[rVV10] LaAlO₃ (Imma), strained +2.25% in shear between [100] and [010]: calculated smallest valence-to-conduction band gap at the same k-point = 4.002 eV; vs expt.: unstrained LaAlO3 (perovskite, R-3c): band gap 5.6 eV
[DFT-PBE] AlTaO₄ (C2/m), under biaxial strain of -1.2% in the (001) plane: calculated smallest valence-to-conduction band gap at the same k-point = 4.629 eV
[DFT (r2SCAN)] KLiNb₂O₆ (R3): calculated smallest valence-to-conduction band gap at the same k-point = 3.217 eV
[HSE06+D3(BJ)-ATM] KRbBi₂F₈ (P2/m): calculated smallest valence-to-conduction band gap at the same k-point = 6.144 eV
[HSE06@PBE] 2H-SiC (P63mc), -2.25% uniaxial strain along [11-20], other dimensions held: calculated smallest valence-to-conduction band gap at the same k-point = 5.169 eV; vs expt.: unstrained SiC (cubic, F-43m): smallest direct gap 6.0 eV (300 K)
[DFT-PBEsol] PbWO₅ (Pm), at the lattice parameters of SnWO₅: calculated smallest valence-to-conduction band gap at the same k-point = 1.157 eV
[DFT-PBE] CrSi2 (P6422), at 3 GPa: calculated smallest valence-to-conduction band gap at the same k-point = 0.541 eV; vs expt.: CrSi2 (P6222) at ambient pressure: smallest direct gap 0.67 eV (optical absorption)
[HSE06@PBE] PF₄Br (P4/nmm): calculated smallest valence-to-conduction band gap at the same k-point = 3.777 eV
[DFT-PBEsol] Li₅AgCl₆ (P3̄m1): calculated smallest valence-to-conduction band gap at the same k-point = 3.402 eV
[HSE06@PBE] BaMg2Bi2 (P-3m1), on the lattice of BaMg2Sb2: calculated smallest valence-to-conduction band gap at the same k-point = 1.214 eV
[LDA (VWN)] Sc3InN4 (Pm-3m): calculated smallest valence-to-conduction band gap at the same k-point = 0.639 eV
[mBJ] Ge₅Si (Imm2), under biaxial strain of +1.5% in the (001) plane: calculated smallest valence-to-conduction band gap at the same k-point = 1.078 eV